DFT results

formula & symmetry & case & theory & remark & result & experimental value \\
\hline
Ir(MeCp)(chd) adsorbed on Ir(111) precovered with 5.6 NH per nm² & - & 1.61 nm² cell, chd: 1,3-cyclohexadiene & r²SCAN+rVV10//rev-vdW-DF2 & the same calculation in rev-vdW-DF2 missed its lab check on clean surfaces; the layer has a lower arrangement that the search missed; the search may have missed a lower arrangement of the layer; it binds differently on the clean surface & shift in adsorption energy vs. the clean surface (positive if weaker) 0.36 eV & - \\
Al3Sc & Pm-3m & Ni on Al's site at the antiphase boundary on (111), with a shift of 1/2[1-10], relative to its site in the bulk & r²SCAN (VASP) & not checked against measurements & E_site at d = 1.1 Å from the fault center (neighbors: 8 Al, 4 Sc) 0.260 eV; E_site at d = 1.1 Å from the fault center (neighbors: 9 Al, 3 Sc) 0.081 eV; E_site at d = 3.5 Å from the fault center (neighbors: 4 Sc, 8 Al) 0.235 eV; E_site at d = 10.6 Å from the fault center (neighbors: 4 Sc, 8 Al) 0.001 eV & - \\
gas-phase fragmentation of the Mo(CO)3(PF3)⁻ anion to Mo(CO)3⁻ and neutral PF3 & - & - & ωB97M-V//ωB97X-D3(BJ) & not checked against measurements & ΔE_diss(0 K) 2.06 eV & - \\
H/Si(110) (1 H on each first-layer Si) & - & reaction Si-H* + SiHCl3 → Si-SiHCl2* + HCl, surface cell area 1.25 nm² & rev-vdW-DF2//r²SCAN+rVV10 & r2SCAN+rVV10 missed its lab check on barriers & reaction barrier from the adsorbed state 2.36 eV; E_TS − E(separated reactants) 2.07 eV & - \\
bare Co(0001) surface & - & reaction Mo(NMe2)4 → Mo(NMe2)3* + NMe2* (Mo(NMe2)4 = tetrakis(dimethylamido)molybdenum), surface cell area 0.84 nm² & r²SCAN+rVV10 & this method missed its lab check on barriers; crowded by its periodic images & reaction barrier from the adsorbed state 0.37 eV; E_TS − E(separated reactants) -2.56 eV & - \\
gaseous TiI & - & name: titanium monoiodide & ωB97M-V//ωB97X-D3(BJ) & not checked against measurements & adiabatic IP 6.82 eV; adiabatic EA 1.31 eV & - \\
In2PdSr & Cmcm & relaxed using the r2SCAN functional, a the shortest axis and b the longest & DFT-PBEsol & - & ballistic conductance per unit area across the (001) plane 0.480 ×10¹⁵ S/m²; ballistic conductance per unit area across the (100) plane 0.409 ×10¹⁵ S/m²; ballistic conductance per unit area across the (010) plane 0.377 ×10¹⁵ S/m²; ballistic conductance per unit area across the (110) plane 0.409 ×10¹⁵ S/m²; ballistic conductance per unit area across the (101) plane 0.427 ×10¹⁵ S/m²; ballistic conductance per unit area across the (011) plane 0.468 ×10¹⁵ S/m² & - \\
reaction Ru(cyclo[CH2CHCHCHCHCH])(cymene)* → Ru(cymene)* + cyclo[CH2CHCHCHCHCH]* on Ru(0001) & - & cymene: p-cymene & r²SCAN+rVV10//rev-vdW-DF2 & this method puts whole depositions too far uphill & reaction energy relative to isolated adsorbed species, without coadsorbate interactions -0.60 eV & - \\
lone rhodium adatom at an A step on Rh(111) whose edge has cobalt in every second site & - & - & transition-state theory on r²SCAN+rVV10 with PBEsol's prefactor & this method missed its lab check on barriers; the added element's arrangement is assumed; the prefactor is assumed, and may be tenfold off & k_ex,down per path (T = 25 °C) 5.7e+08 s⁻¹; k_ex,down per path (T = 100 °C) 3e+09 s⁻¹; k_ex,down per path (T = 250 °C) 2e+10 s⁻¹; k_ex,down per path (T = 400 °C) 5.9e+10 s⁻¹ & - \\
Si–Si scission by aqueous NH4⁺/HF2⁻ in Si(SiH3)(OH)2-SiH3 (Si cluster model) & - & associative mechanism, 3 additional explicit waters, preformed etchant complex at 1 mol/L & PBE0-D3(BJ)/SMD//B3LYP-D4 & this method missed its lab check & reactant-complex free energy at 25 °C, referenced to the free reactants 4.8 kJ mol⁻¹; Gibbs free energy of the first transition state (Si-F bond formation) relative to the separated reactants at 25 °C 48.6 kJ mol⁻¹; ΔG(INT) vs. separated reactants (adduct, 25 °C) 34.6 kJ mol⁻¹; ΔG(separated reactants → TS2) at 25 °C (H transfer with Si–Si bond breaking) 59.2 kJ mol⁻¹; relative free energy of the product complex (PC) at 25 °C, with the sum of the isolated reactants set to zero -91.1 kJ mol⁻¹ & - \\
a-InGaZnO (In:Ga:Zn = 4:1:1) & - & O atom (bonded to 2 In and 2 Zn; 2.46 Å from the defect) at an O vacancy (charge +2; the missing O was bonded to 2 In and 2 Zn; nearest metals In at 2.0 Å, Zn at 2.4 Å, In at 2.7 Å, Zn at 2.8 Å and In at 3.4 Å) & DFT-r2SCAN & such values missed their lab check; a learned potential made the glass; includes a lasting rearrangement of the glass & C_Q(¹⁷O) -2.61 MHz; EFG asymmetry parameter η 0.42 & - \\
anatase TiO2 & - & (001) film strained 50% of the way to the lattice of LaNiO3, space group I41/amd & HSE06 on r²SCAN+rVV10 geometries & not checked against measurements & calculated band gap E_g 3.65 eV & - \\
isolated neutral Cd–Hf atom pair & - & zero of energy at infinitely separated atoms, lowest electronic state obtained & scalar-relativistic Hartree-Fock & not checked against measurements & interaction energy at a separation of 0.4 Å 7754.4 eV; interaction energy at a separation of 0.45 Å 5350.4 eV; interaction energy at a separation of 0.5 Å 3772.2 eV; interaction energy at a separation of 0.6 Å 2028.0 eV; interaction energy at a separation of 0.7 Å 1160.6 eV; interaction energy at a separation of 0.8 Å 680.1 eV & - \\
InPtLu & P-62m & r²SCAN geometry & LAK + Boltzmann transport with a constant mean free path & the same calculation in r2SCAN missed its lab check; so anisotropic that a polycrystal's value can lie far from the mean & initial slope dρ_H/dB of the ordinary Hall resistivity for B ∥ a at 295 K (negative if electron-like) 1.52 ×10⁻¹⁰ m³/C; 295 K low-field ordinary Hall coefficient (B along c, electrons negative, holes positive) 6.05 ×10⁻¹⁰ m³/C; direction-averaged ordinary low-field Hall coefficient R_H at 295 K (negative for electrons) 3.03 ×10⁻¹⁰ m³/C & - \\
amorphous InGaZnO4 cooled from the melt at 270 K/ps & - & O atom (bonded to 2 Ga and 2 Zn at 1.85 to 2.08 Å), no defects, quench #8 & r²SCAN with semicore states & such values missed their lab check; a learned potential made the glass & C_Q(¹⁷O) -2.95 MHz & - \\
amorphous SiO2 with a surface OH density of 4.1 nm⁻² & - & band of the umbrella of CH3 bonded to N (2 modes per cell) at the reacting site after the step O-H* + SiMe3(NMe2) → O-SiMe2(NMe2)* + CH4, 1.5 nm² surface cell & r²SCAN+rVV10 & such values missed their lab check in r2SCAN+rVV10; one small patch, and a learned potential made the glass; noisy force constants; the product may have lower forms & harmonic vibrational frequency of the band's lowest mode 1428 1/cm; highest harmonic frequency in the band 1458 1/cm & - \\
H2O adsorption complex on clean Mo(110) & - & coverage 0.89 × 10¹⁴ cm⁻², molecular state & r²SCAN+rVV10 & at best metastable, as a reacted form is lower in r2SCAN+rVV10 & shortest bond from adsorbate O to surface Mo 2.29 angstrom; largest change in O-H bond length on adsorption 0.008 angstrom & - \\
reaction SiH3N(CH3)2* → N(CH3)2* + SiH3* on Si-terminated tetragonal MoSi2(112) precovered with 12.1 O per nm² & - & supercell area of 1.24 nm² & RPBE//rev-vdW-DF2 & the surface itself rearranges; the layer has a lower arrangement that the search missed; may include a further rebuilding of the surface & E_a from the adsorbed reactant 1.40 eV & - \\
diamond-cubic germanium & Fd-3m & Cr_i, lowest formation energy configuration for each q & DFT-r2SCAN & - & relaxation volume in charge state +1 with the Fermi level at the valence band maximum 13.5 Å^3; relaxation volume for q = +1, E_F at the CBM 21.0 Å^3; formation energy shift per percent of tensile biaxial (001) strain, q = +1, at E_F = E_V -79 meV/%; strain sensitivity of the charged-state formation energy at the VBM, q = +1, uniaxial tensile stress along [110], signed per unit tensile strain -39 meV/% & - \\
Mo6LuS8 & R-3 & r²SCAN geometry & DFT-HSE06 & - & ballistic conductance per unit area across the (0001) plane 0.254 ×10¹⁵ S/m²; ballistic conductance per unit area across the (10-10) plane 0.0904 ×10¹⁵ S/m²; ballistic conductance per unit area across the (11-20) plane 0.0909 ×10¹⁵ S/m²; ballistic conductance per unit area across the (10-11) plane 0.166 ×10¹⁵ S/m² & - \\
layered hexagonal GaN co-doped with 8.33 cat% Mg and 8.33 cat% Zr, held flat & - & zero stress, one Ga40Mg4Zr4N48 special quasirandom structure (SQS) & DFT (LDA) & not checked against measurements & unit-cell parameter a 3.340 angstrom; cell length c 4.621 angstrom & - \\
SiCl2 on the bare (101) surface of anatase TiO2 & - & coverage 0.86 × 10¹⁴ cm⁻², molecular state & r²SCAN+rVV10 & the gap nearly closes, so it's sensitive to the cell and method & shortest bond from adsorbate Cl to surface Ti 2.90 angstrom; shortest bond from adsorbate Si to surface O 1.64 angstrom; largest change in Si-Cl bond length on adsorption -0.044 angstrom & - \\
one Hf atom on an unsupported 1H-MoS2 monolayer in which a single Mo is replaced with Nb & - & - & HSE06+rVV10 on r²SCAN+rVV10 geometries & the same calculation in r2SCAN+rVV10 missed its lab check & energy at the penetration transition state, referenced to the free atom -2.27 eV; ΔE_TS for passing through the sheet (ref. adatom on pristine sheet) 0.37 eV & - \\
NiSi (nickel monosilicide) & Pnma & (110) surface plane, outer planes as cut: Ni2/Si/Si/Ni at depths of 0.0/0.5/0.9/1.4 Å, axes: 5.2 × 3.4 × 5.6 Å & RPBE//rev-vdW-DF2 & not checked against measurements & E_vac − E_F 4.34 eV & NiSi (Pnma): work function 4.82 eV \\
gas-phase reaction GeMe3(NHEt) → GeMe3 + NHEt & - & - & a collision-limit estimate on CCSD(T)//PBE0-D3(BJ) & not checked against measurements & log10 of an upper bound on the high-pressure rate constant in s⁻¹ at 200 °C -19.4; log10 of an upper bound on the high-pressure rate constant in s⁻¹ at 300 °C -12.6; log10 of an upper bound on the high-pressure rate constant in s⁻¹ at 400 °C -7.9 & - \\
clean AlN(10-10) & - & recoil ejection of N from the surface, kick 50° from the outward normal at a random open azimuth to the N atom, which has 3 N-Al bonds to the surface and is outermost, 0.93 nm² cell at 0 K, one trajectory after a recoil of 10.58 eV & r²SCAN molecular dynamics & - & local magnetic moment in the atomic spheres of the N at 88.5 fs 1.84 μB & - \\
Ti2N (dititanium nitride) & P42/mnm & Ru diffusing by the vacancy mechanism, replacing titanium, with a titanium-site vacancy as its partner & optB86b-vdW on r²SCAN geometries & not checked against measurements & solute–vacancy binding energy (positive = attractive) 0.45 eV & - \\
Ca and Si co-doped wurtzite AlN (8.33% and 8.33% of cation sites, respectively) & - & (0001) thin film under +3% biaxial strain, one quasirandom Al40Ca4Si4N48 supercell & DFT (LDA) & the same calculation in r2SCAN+rVV10 missed its lab check & ion-clamped dielectric constant perpendicular to c 4.73; ε∞ (E ∥ c) 4.88 & - \\
wurtzite gallium nitride & - & F_i–F_i center, lowest formation energy configuration for each q & DFT-HSE06 & not checked against measurements & (-1/-2) charge transition level above the VBM 2.11 eV; pressure coefficient of the (-1/-2) transition level relative to the valence band maximum 9 meV/GPa; linear pressure coefficient of E_CBM − ε(-1/-2) 30 meV/GPa & - \\
tetragonal (P42/nmc) Hf0.5Zr0.5O2:Be with Be at a cation-site fraction of 3.12% and compensating V_O at an O-site fraction of 1.56% & - & polar-phase (111) in-plane lattice, ε_∥ = 0%, this phase in its lowest-energy epitaxial orientation, single quasirandom Zr16Hf15BeO63 supercell & DFT-PBEsol & not checked against measurements; the tetragonal cell is distorted, and is tetragonal only on average & shortest cell edge in the pseudocubic setting 5.061 angstrom; length of the middle pseudocubic axis 5.090 angstrom; long-axis lattice parameter of the pseudocubic cell 5.141 angstrom & - \\
GaP & F-43m & N on P's site at the intrinsic stacking fault on (111), charge 0 & r²SCAN (VASP) & - & Bader charge of N at the site nearest the fault plane -1.4 e; minimum N–Ga separation for the site nearest the fault plane 2.062 angstrom; off-center displacement of N at the site closest to the fault plane 0.01 angstrom; nitrogen Bader net charge away from the fault (bulk-like site) -1.4 e; d_min(N–Ga) far from the fault 2.062 angstrom; N off-site displacement (far from the fault plane) 0.00 angstrom & - \\
hole-induced peroxide defect (self-trapped holes, net charge +2) in amorphous In-Ga-Zn oxide of atomic ratio In:Ga:Zn = 1:2:1 & - & residing within a few Å of oxygen at the upper edge of the valence band, initially bound to gallium at 1.88 Å and to zinc at 1.95, 2.00 and 2.08 Å & DFT-HSE06 & a learned potential made the glass; not checked against measurements, and a related check on crystals missed; one site in one model & (+2/0) charge transition level below the CBM 1.67 eV; (+2/0) charge transition level above the VBM 1.00 eV & - \\